Computed values

Compound, Space group, Case, Theory, Remark, Result
Re on Mo's site beside O on Se's site in free-standing monolayer 2H-MoSe2, -, -, HSE06, "such sites, shapes and spins missed their lab check", "Bader charge of the Re atom in charge state -1 0.86 e; d_NN(O–Re), q = -1 2.04 Å; Bader charge of the O atom in charge state -1 -1.07 e"
triclinic Ge4Se3S, "P-1, #2", "substitutional rhenium impurity at the germanium site, ordered alloy, Wyckoff position 2i with 1 S and 2 Se neighbors at an average distance of 2.53 Å", r²SCAN+rVV10, -, "Q_Bader(Re), q = +1 0.77 e; Q_Bader(Re), q = 0 0.62 e; Q_Bader(Re), q = -1 0.46 e"
cubic ZnS, -, substitutional rhenium impurity at the zinc site, r²SCAN, this charge state isn't settled, "Q_Bader(Re), q = -1 0.66 e"